Computed values

* Cu3(SeO3)2I2 (C2/m): r2SCAN+rVV10 distance between the nearest selenium and oxygen atoms 1.67 Å, distance between the nearest copper and oxygen atoms 1.92 Å, distance between the nearest copper and iodine atoms 2.56 Å